DFT results

AuPdScY [Amm2] by r2SCAN → EFG Vzz (Au) 20.8 ×10²¹ V/m², η of the EFG at Au 0.48
Ir₄PtRh₄ [I4/mmm] by r2SCAN → EFG Vzz (Pt) -2.72 ×10²¹ V/m², η of the EFG at Pt 0.00
CaGa₄Ir₄La [P4/mmm] by r2SCAN → EFG Vzz (Ir) 19.1 ×10²¹ V/m², η of the EFG at Ir 0.02, absolute value of eQV_zz/h at the iridium nucleus 378 MHz, highest ν_NQR(Ir) 189 MHz
Ca8GaGe2 [C2/m] by r2SCAN → EFG Vzz (Ga) 5.08 ×10²¹ V/m², η of the EFG at Ga 0.74, absolute value of eQV_zz/h at the gallium nucleus 21.0 MHz, highest ν_NQR(Ga) 11.4 MHz, EFG Vzz (Ge) 1.72 ×10²¹ V/m², η of the EFG at Ge 0.88
Hf2IrSi2 [Immm] by r2SCAN → EFG Vzz (Hf) -2.85 ×10²¹ V/m², η of the EFG at Hf 0.44, absolute value of eQV_zz/h at the hafnium nucleus 232 MHz, highest ν_NQR(Hf) 48.7 MHz, EFG Vzz (Ir) 11.0 ×10²¹ V/m², η of the EFG at Ir 0.11
HgRuTh [Cmcm] by r2SCAN → EFG Vzz (Hg) -27.4 ×10²¹ V/m², η of the EFG at Hg 0.09, absolute value of eQV_zz/h at the mercury nucleus 257 MHz, highest ν_NQR(Hg) 128 MHz
Al₉CaPt₂ [I4₁/amd] by r2SCAN → EFG Vzz (Pt) 9.76 ×10²¹ V/m², η of the EFG at Pt 0.50
FeNi2AuN [P4/mmm] by r2SCAN → EFG Vzz (Au) -1.73 ×10²¹ V/m², η of the EFG at Au 0.00, absolute value of eQV_zz/h at the gold nucleus 22.9 MHz, highest ν_NQR(Au) 11.5 MHz
AuSr₂Zn₂ [C2/m] by r2SCAN → EFG Vzz (Au) 23.7 ×10²¹ V/m², η of the EFG at Au 0.16, absolute value of eQV_zz/h at the gold nucleus 314 MHz, highest ν_NQR(Au) 158 MHz
La2Ir3Sn [R-3m] by r2SCAN → EFG Vzz (Ir) 15.2 ×10²¹ V/m², η of the EFG at Ir 0.99
RbAuCl2 [R-3m] by r²SCAN+rVV10 → EFG Vzz (Au) -39.7 ×10²¹ V/m², η of the EFG at Au 0.00
FeIr₅V₄ [P4/mmm] by r2SCAN → EFG Vzz (Fe) -0.58 ×10²¹ V/m²